DFT results

1. YV7O19 (space group P63mc): an optimally tuned hybrid (PBE-based) tuned percentage of short-range HF exchange 22.6 %, spread of the Wannier function used for tuning 1.08 Å²
2. Tm8Co3Pt21 (space group I4/mmm): r2SCAN meta-GGA mean atomic volume 17 Å³/atom
3. ZrTi2N3 (zirconium titanium nitride) (space group #71): r2SCAN meta-GGA magnetic moment 0.0 μB/atom
4. Y-Zr-W-Os compound YZrWOs3 (space group #186), (10-10) slab: r2SCAN meta-GGA workfunction 3.5 eV
5. HfTi2C2 (hafnium titanium carbide) (space group #166), (0001) slab: r2SCAN meta-GGA surface energy 1.8 J m-2
6. CuV4S8 (copper vanadium sulfide) (space group #216): r2SCAN meta-GGA G 22 GPa, elastic modulus 61 GPa
7. PbS3 (lead sulfide) (space group #11): r2SCAN+rVV10 density ρ 4.95 g/cm^3, signed distance to the hull of all other phases (positive above) 83 meV per atom, cohesive energy of the solid 3.31 eV atom⁻¹
8. NiTeO3 (space group R-3): r2SCAN+U calculated Eg 3.1 eV
9. Al2 Ge1 Mg1 O6 (space group #146): r2SCAN meta-GGA incompressibility 228 GPa
10. LaBiO3 (lanthanum bismuth oxide) (space group #166): r2SCAN+U G 11 GPa, elastic modulus 30 GPa
11. TiV2Au2C2 (titanium vanadium gold carbide) (space group #166): r2SCAN meta-GGA G 85 GPa, elastic modulus 221 GPa
12. Zn3(BO3)2 (space group P-1): r2SCAN+rVV10, averaged at 300 K avg. mh* 3.37 mₑ
13. In8Ga3N11 (indium gallium nitride) (space group #36): r2SCAN meta-GGA incompressibility 153 GPa
14. Lu2WO6 (lutetium tungsten oxide) (space group #136): r2SCANh calculated Eg 4.0 eV
15. Y-Zr-Sn compound Y3Zr2Sn3 (space group #193), (10-10) slab: r2SCAN meta-GGA (remark: on the Y side of (10−10), next to Y and Zr) r2SCAN CH4(g) dissociative chemisorption barrier 0.21 eV, kinetic barrier to dissociation of surface-bound CH4 with the r2SCAN meta-GGA 0.44 eV, r2SCAN transition-state energy for CH4 dissociation 0.21 eV, r2SCAN dissociative adsorption energy of CH4 (adjacent fragments) -0.96 eV
16. I2 Na2 Sr1 Te1 (space group #129): r2SCAN+rVV10 electron band mass 0.39 mₑ
17. Ba3Nb6Si4O26 (space group P31m): r2SCAN meta-GGA incompressibility 93 GPa
18. NiP (nickel phosphide) (space group #194): r2SCAN meta-GGA density ρ 6.05 g/cm^3, signed distance to the hull of all other phases (positive above) 64 meV per atom, cohesive energy of the solid 4.44 eV atom⁻¹, density of states at the Fermi energy 0.34 per eV per atom
19. Ag1 O4 Rb2 Sb1 (space group #123): r2SCAN meta-GGA ΔHf -1.3 eV atom⁻¹
20. CoTiTa3O10 (space group P42nm): r2SCAN meta-GGA mean atomic volume 11 Å³/atom
21. As1 Ca1 Mg2 P1 (space group #156): HSE06 hybrid DFT valence-band Nv*K* at the HSE06 level 1.1, hole mass mh along the lowest-mass direction with the HSE06 hybrid functional 0.32 mₑ, HSE06 hole effective mass along the heaviest direction 0.87 mₑ, HSE06 minimum direct VB1–VB2 splitting near the VBM 0.01 eV, assured HSE06 complexity factor for holes 1.1, assured hole density-of-states effective mass (HSE06) 0.59 mₑ
22. Ba2N (barium nitride) (space group #164): r2SCAN+rVV10 density ρ 4.62 g/cm^3, signed distance to the hull of all other phases (positive above) -22 meV per atom, cohesive energy of the solid 3.72 eV atom⁻¹, density of states at the Fermi energy 0.60 per eV per atom
23. Rb2TlPt3Ir3B7N7Te12 (space group P3): HSE06 hybrid DFT (remark: without spin-orbit coupling) calculated Eg 0.4 eV
24. Cu1 Ga2 H1 O4 (space group #31): HSE06 hybrid DFT calculated Eg^dir 2.96 eV